Computed values

compound  space group  functional  result
NaPuVF6  P-31c  r2SCAN+U  d_NN(V–F) 2.08 Å; d_NN(Na–F) 2.25 Å; d_NN(Pu–F) 2.31 Å
La8GeBi3Te4  R-3m  r2SCAN+rVV10  d_NN(La–Ge) 3.11 Å; d_NN(La–Bi) 3.24 Å; d_NN(La–Te) 3.27 Å
Zr4ZnSi  P4/mcc  DFT-r2SCAN  closest Si–Si contact distance 2.64 Å; closest Zn–Zn contact distance 2.64 Å; d_NN(Zr–Si) 2.83 Å
Tl2AgCuF8  P-1  DFT-r2SCAN  d_NN(Cu–F) 1.87 Å; d_NN(Tl–F) 2.25 Å; d_NN(Ag–F) 2.27 Å
Ce6Am4O19  Cm  DFT-r2SCAN  d_NN(Ce–O) 2.22 Å; d_NN(Am–O) 2.31 Å
Cu3Ga3Te4Se2  Cc  r2SCAN+rVV10  d_NN(Cu–Se) 2.40 Å; d_NN(Ga–Se) 2.46 Å; d_NN(Cu–Te) 2.54 Å; d_NN(Ga–Te) 2.59 Å
Nb3Ir2Pd  P4/mmm  DFT-r2SCAN  d_NN(Nb–Ir) 2.76 Å; closest Pd–Pd contact distance 2.84 Å
TlTaI6  C2/c  r2SCAN+rVV10  d_NN(Ta–I) 2.74 Å; d_NN(Tl–I) 3.51 Å
SrMg6Sn6  Immm  DFT-r2SCAN  closest Sn–Sn contact distance 2.88 Å; d_NN(Mg–Sn) 2.92 Å; d_NN(Sr–Sn) 3.30 Å
Hf5Zn  P4/mmm  DFT-r2SCAN  d_NN(Hf–Zn) 2.88 Å; closest Hf–Hf contact distance 3.11 Å
Ca3PdZn8  R-3m  DFT-r2SCAN  closest Zn–Zn contact distance 2.62 Å; d_NN(Pd–Zn) 2.70 Å; d_NN(Ca–Zn) 3.11 Å
Ca3Au8Si3  C2/m  DFT-r2SCAN  d_NN(Au–Si) 2.40 Å; d_NN(Ca–Au) 3.01 Å
La2OSeF2  P63/m  DFT-r2SCAN  d_NN(La–O) 2.38 Å; d_NN(La–F) 2.49 Å; d_NN(La–Se) 3.18 Å
La4N2S3  C2/m  r2SCAN+rVV10  d_NN(La–N) 2.25 Å; d_NN(La–S) 2.90 Å
Tl2ThU3O12  R-3m  DFT-r2SCAN  d_NN(U–O) 2.01 Å; d_NN(Th–O) 2.31 Å; d_NN(Tl–O) 2.92 Å
In3Te4  P-43m  r2SCAN+rVV10  d_NN(In–Te) 2.86 Å
Ti8VGe2  C2/m  DFT-r2SCAN  d_NN(Ti–Ge) 2.60 Å; d_NN(Ti–V) 2.64 Å
Ta7Se12  C2/m  r2SCAN+rVV10  d_NN(Ta–Se) 2.56 Å
RuIr2Cu  P4/mmm  DFT-r2SCAN  d_NN(Ir–Cu) 2.64 Å; d_NN(Ru–Ir) 2.66 Å
Ti3TaPd2  P4/mmm  DFT-r2SCAN  d_NN(Ti–Pd) 2.70 Å; d_NN(Ti–Ta) 2.85 Å
BaYCuSe3  P21/m  r2SCAN+rVV10  d_NN(Cu–Se) 2.48 Å; d_NN(Y–Se) 2.80 Å; d_NN(Ba–Se) 3.25 Å
BaAgAuIn  R3m  DFT-r2SCAN  d_NN(Ag–In) 2.83 Å; d_NN(Au–In) 2.83 Å; d_NN(Ba–Ag) 3.37 Å
NdNiSi2  Cmcm  DFT-r2SCAN  d_NN(Ni–Si) 2.30 Å; d_NN(Nd–Si) 3.09 Å
CsSbS6  P21/c  r2SCAN+rVV10  closest S–S contact distance 2.05 Å; d_NN(Sb–S) 2.40 Å; d_NN(Cs–S) 3.56 Å